First-principles data

When H_i near the SiO₂/Si(001) interface in model 2 (5.3 Å into the amorphous SiO2 from interface 1, bonded to 1 O at charge +1, bonded to 1 Si at charge -1) is calculated with r2SCAN (remark: one site in one model; a metastable level in HSE06; its depth differs with its charge; the same calculation in HSE06 missed its lab check), the transition level above valence band of Si (0/-1) is 0.08 eV.

We ran HSE06 on an O vacancy near the interface of HfO₂/SiO₂ on the Si(001) substrate (4.5 Å into the amorphous HfO2 from interface 2, the first interface of SiO2 with HfO2, at a site bonded to 3 Hf) (remark: one site in one model; one charge is only metastable; the glass itself may hold the carrier; a nearby site is lower; a lower state of another sort isn't counted; not converged with the cell's size; a lower structure may be missing; this method missed its lab check) and found that its transition level above valence band of Si (+2/+1) is 1.69 eV, its transition level below conduction band of Si (+2/+1) is -0.57 eV, its transition level above valence band of amorphous SiO2 (+2/+1) is 5.20 eV, its transition level below conduction band of amorphous SiO2 (+2/+1) is 2.28 eV, its transition level above valence band of amorphous HfO2 (+2/+1) is 4.88 eV and its transition level below conduction band of amorphous HfO2 (+2/+1) is 0.67 eV.

We ran HSE06 on V_O near the Si₄O₅N₂/Si(001) interface (2.7 Å into the amorphous Si4O5N2 from interface 2, at a site bonded to 2 Si) (remark: one site in one model; one charge is only metastable; this method missed its lab check) and found that its transition level above valence band of Si (+1/0) is -0.61 eV, its transition level below conduction band of Si (+1/0) is 1.73 eV, its transition level above valence band of amorphous Si4O5N2 (+1/0) is 1.69 eV and its transition level below conduction band of amorphous Si4O5N2 (+1/0) is 4.31 eV.

When a near-interface N dangling bond back-bonded to two Si for Si₃N₄ on Si(001) (3.1 Å into the amorphous Si3N4 from interface 1) is calculated with TASK (remark: one site in one model; one charge is only metastable; the glass itself may hold the carrier; the same calculation in HSE06 missed its lab check), the transition level above valence band of Si (0/-1) is -0.51 eV.

We ran HISS on interstitial H near the interface of Hf0.5Zr0.5O2/SiO2 on Si(001) (1.5 Å into the amorphous Hf0.5Zr0.5O2 from interface 3, the second interface of SiO2 with Hf0.5Zr0.5O2, bonded to 1 O at charge +1, bonded to 1 Hf at charge -1) (remark: one site in one model; one charge is only metastable; the same calculation in HSE06 missed its lab check) and found that its transition level above valence band of Si (+1/0) is 2.42 eV and its transition level above valence band of Si (0/-1) is -0.39 eV.